1. V3W in Fm-3m, cubic: r2SCAN formation energy -0.05 eV per atom
2. Tl3GaF6 in Fm-3m, cubic: HSE06 theoretical band gap 4.13 eV
3. NaCd4As3 in R-3m, rhombohedral: r2SCAN, with independent particles film's extinction coefficient k at 365 nm 2.33, film's refractive index n at 365 nm 3.07
4. TiIrGe in Pnma, (201) surface: r2SCAN (remark: perhaps lowered by a distortion) surface energy 1.87 J/m²